* orthorhombic WCrRhIr (Pmmm): r²SCAN (remark: metallic, and in good metals electrons carry most of the heat) bulk modulus divided by modulus of rigidity 1.69, longitudinal speed of sound 5.68 km/s, shear sound velocity 3.27 km/s, average sound speed v<sub>avg</sub> 3.63 km/s, Debye temperature θ<sub>D</sub> 449 K, amorphous limit of the lattice thermal conductivity 1.2 W/m-K